Task: estimate the PBEsol result for Rh on the Co site (Rh_Co) in D019 Co3Mo [#194] (on 1 of 18 sublattice sites).
Answer: energy of substitution 0.0 eV

Q: What does PBEsol give for Gd on the Ta site (Gd_Ta) in wolframite-type gallium orthotantalate [#13] (on 1 of 4 sublattice sites)?
A: The a-axis lattice constant is 4.701 Å, the unit-cell parameter b is 5.592 Å, the c-axis lattice parameter is 5.033 Å, the ⟨d⟩ from the doped site to its 6 NNs is 2.245 Å and the volume change per atom is 3.842 %.

Q: What does rVV10 give for a sheet of GaBNP [C2/m] (1 layer)?
A: The electron affinity is 4.0 eV.

Q: What does PBEsol give for a neutral vacancy on the I sublattice (V_I) in LiH2SeI [#51] (vs. pure elements, 40 atoms/cell)?
A: The ΔEf is 2.9 eV.